Simulation summary

Within SCAN, L12 Co3V (+1% biaxial strain in the (111) plane) is found to have a density of electronic states g(E) within roughly 0.2 eV on either side of the Fermi level of 0.598 states/eV per atom and an average band velocity magnitude at E_F of 3.157 10⁵ m/s.

Within GFN1-xTB (tight binding), PtNb2Se6 in C2/m (at 1 GPa) is found to have a density of electronic states g(E) within roughly 0.2 eV on either side of the Fermi level of 0.426 states/eV per atom.